mBEEF predicts that the (100) surface of ZrMo2B4 in Immm (7.8 Å film) has a work function of 4.39 eV.
r²SCAN gives the (110) face of Sc5Au4In in P4/mmm (9.5 Å thick layer) a work function of 3.80 eV.
HSE03 gives a film, in (10-10) orientation, of MgLaCu2 (thickness of about 8 Å, with substitution of the outermost Cu by Ag) a work function of 3.25 eV.
HSE12s predicts that the (10-10) face of TaMnGe in P-62m (11.1 Å thick layer) (remark: doubtful) has a work function of 4.29 eV.
WC gives the (001) face of MgRuO4 in P21/c (10.0 Å thick layer) a work function of 5.53 eV.
r²SCAN gives a (010) film of Ta3Mo2Rh (about 13 Å thick ({110} on the underlying cubic axes), with Cr for the outermost Mo) (remark: doubtful) a work function of 4.48 eV.
vdW-DF-cx gives antimony replacing selenium (site 4 of 6) in a sheet of Hf4ZrS4Se6 (16.7% Sb substitution) a work function of 5.65 eV.
r²SCAN gives the (001) surface of IrBi2 in C2/m (11.7 Å film) a work function of 3.92 eV.
r2SCAN+SOC gives the (001) face of Ta2WMo8 in C2/m (13.6 Å thick layer) a work function of 3.70 eV.
r²SCAN predicts that the (101) face of BaScAs in P4/nmm (11.9 Å thick layer) has a work function of 2.27 eV.
OFR2 predicts that the (010) face of Ca2Ga3Al in Cm (6.7 Å thick layer) has a work function of 3.74 eV.
GGA-PBEsol predicts that a film, in (100) orientation, of CaAgCuSi2 (thickness of about 8 Å, with substitution of the outermost Ag by Zn) has a work function of 3.98 eV.